{"formula": "MgZrN₂(112̄0) slab", "sg": "R3̄m", "case": "8.0 Å slab", "xc": "DFT-PBEsol", "remark": "doubtful: it includes the strain energy of another functional's geometry", "surface energy [J/m2]": 2.85}
{"formula": "NbW₄(110) slab", "sg": "I4/mmm", "case": "4.5 Å slab", "xc": "DFT-PBEsol", "surface energy [J/m2]": 3.31}
{"formula": "LaScSi(100) slab", "sg": "I4/mmm", "case": "8.7 Å slab", "xc": "MACE-MPA-0 (machine-learned potential)", "surface energy [J/m2]": 0.98}
{"formula": "orthorhombic platinum silicide(100) slab", "sg": "Pnma", "case": "5.6 Å slab", "xc": "DFT-PBE", "remark": "doubtful: it includes the strain energy of another functional's geometry", "surface energy [J/m2]": 1.48}
{"formula": "gallium antimonide(100) slab", "sg": "I4̄m2", "case": "8.2 Å slab", "xc": "PET-OMat-S (machine-learned potential)", "surface energy [J/m2]": 0.29}
{"formula": "TaVNbWO8", "sg": "Imm2", "case": "(010) surface, 10.2 Å film", "xc": "PET-MAD-S 1.6 (machine-learned potential)", "surface energy [J/m2]": 1.20}
{"formula": "BeSnAs₂(112̄0) slab", "sg": "R3m", "case": "5.9 Å slab", "xc": "DFT (LDA)", "surface energy [J/m2]": 0.83}
{"formula": "InGaSb₂(112̄0) slab", "sg": "P3m1", "case": "8.9 Å slab", "xc": "DFT-PBEsol", "surface energy [J/m2]": 0.40}
{"formula": "Sc₂InN₃(001) slab", "sg": "Immm", "case": "9.6 Å slab", "xc": "DFT-PBEsol", "surface energy [J/m2]": 2.70}
{"formula": "ScGaAl₂P₄(110) slab", "sg": "P4/mmm", "case": "10.3 Å slab", "xc": "DFT (LDA)", "remark": "doubtful: it includes the strain energy of another functional's geometry", "surface energy [J/m2]": 0.74}
{"formula": "Si₄C₃Ge(010) slab", "sg": "Cm", "case": "6.4 Å slab", "xc": "CHGNet 0.3.0 (machine-learned potential)", "surface energy [J/m2]": 1.16}
{"formula": "Co2CuAl", "sg": "C2/c", "case": "(001) surface, 4.1 Å film", "xc": "EAM (force field)", "surface energy [J/m2]": 1.57}